Computed values

Task: estimate the binary-encounter-Bethe (BEB) theory on G0W0 levels//ωB97X-D3(BJ) result for gaseous WF5(NEt2) (name: (diethylamido)pentafluorotungsten) (remark: not checked against measurements).
Answer: total electron impact ionisation cross-section at 12 eV 0.156 Å², total electron impact ionisation cross-section at 15 eV 0.949 Å², total electron impact ionisation cross-section at 20 eV 5.06 Å², total electron impact ionisation cross-section at 30 eV 12.4 Å², total electron impact ionisation cross-section at 50 eV 19.6 Å² and total electron impact ionisation cross-section at 70 eV 22.1 Å²

Q: What does binary-encounter-Bethe (BEB) theory on G0W0 levels//ωB97X-D3(BJ) give for gaseous Br2 (name: bromine) (remark: not checked against measurements)?
A: The total electron impact ionisation cross-section at 12 eV is 0.429 Å², the total electron impact ionisation cross-section at 15 eV is 1.73 Å², the total electron impact ionisation cross-section at 20 eV is 3.97 Å², the total electron impact ionisation cross-section at 30 eV is 6.59 Å², the total electron impact ionisation cross-section at 50 eV is 8.34 Å² and the total electron impact ionisation cross-section at 70 eV is 8.42 Å².

Task: estimate the binary-encounter-Bethe (BEB) theory on G0W0 levels//ωB97X-D3(BJ) result for gaseous SiFCl (name: chlorofluorosilylene) (remark: not checked against measurements).
Answer: total electron impact ionisation cross-section at 12 eV 0.197 Å², total electron impact ionisation cross-section at 15 eV 1.01 Å², total electron impact ionisation cross-section at 20 eV 2.66 Å², total electron impact ionisation cross-section at 30 eV 5.05 Å², total electron impact ionisation cross-section at 50 eV 6.98 Å² and total electron impact ionisation cross-section at 70 eV 7.40 Å²

Q: What does binary-encounter-Bethe (BEB) theory on G0W0 levels//ωB97X-D3(BJ) give for gaseous BH2(NHtBu) (name: (tert-butylamino)borane) (remark: not checked against measurements)?
A: The total electron impact ionisation cross-section at 12 eV is 0.247 Å², the total electron impact ionisation cross-section at 15 eV is 1.72 Å², the total electron impact ionisation cross-section at 20 eV is 5.49 Å², the total electron impact ionisation cross-section at 30 eV is 11.1 Å², the total electron impact ionisation cross-section at 50 eV is 15.6 Å² and the total electron impact ionisation cross-section at 70 eV is 16.5 Å².